Simulation summary

DFT-PBEsol gives Co$_2$Cu$_9$Sb in P$\bar{3}$m1 (remark: not the ground state) a DOS spin polarization near E$_F$ of -51.35 % and a max. atomic spin moment m$_s$ of 1.081 Bohr magnetons.